Calculated properties

With r²SCAN+rVV10, we obtain for the 180° domain wall on the (10$\bar{1}$0) plane in wurtzite InN (zigzag IDB*, +2% biaxial strain in the c-plane) (remark: this method missed its lab check; one structure has almost no gap) an expansion across the wall of 6 pm.
With r²SCAN+rVV10, we obtain for the 180° domain wall on (31-40) in wurtzite AlN (an IDB* with a kink every 3½ cells, whose step moves those kinks, at -3% biaxial strain across the polar axis) (remark: this method missed its lab check) an expansion across the wall of 3 pm.
With r²SCAN+rVV10, we obtain for the 180° domain wall on the (31$\bar{4}$0) plane in wurtzite GaN (IDB* structure, kink-kink separation 3.5 cells, kink-mediated wall motion using the existing kinks, ε$_{biax}$ = -3% (⊥ polar axis)) (remark: this method missed its lab check) an expansion across the wall of 5 pm.